Simulation summary

Formula & System & Theory & Remark & Highest overall climb for the wall to pass the defect (easier direction) [eV] & Highest overall climb for the wall to pass the defect (harder direction) [eV] \\
\hline
Fe in place of Ti paired with a vacancy of O at the 180° domain wall on (110) in tetragonal PbTiO3 & with a and b clamped to SrTiO3, charge +1, defect at (0.5, 0.5, 0.5) and (0.5, 0.5, 0) of the non-polar parent's cell, one defect per 91 Å² of wall & LDA on r2SCAN+rVV10 geometries & not checked against measurements; the wall slides freely from some places; uncorrected for its images' field, which can attract the wall; may not be converged with the cell's length & 0.558 & 0.845 \\
Y substituting for Hf at the 180° domain wall on (010) in ferroelectric orthorhombic (Pca2_1) HfO2 & tetragonal pattern retained, polar layers in registry, +1% biaxial strain perpendicular to the polar axis, charge state -1, defect at fractional (0, 0, 0) of the non-polar parent, 53 Å² of wall area per defect, wall motion with oxygen remaining inside its cation tetrahedron & LDA on r2SCAN+rVV10 geometries & not checked against measurements; uncorrected for its images' field, which can attract the wall & 0.410 & 0.433 \\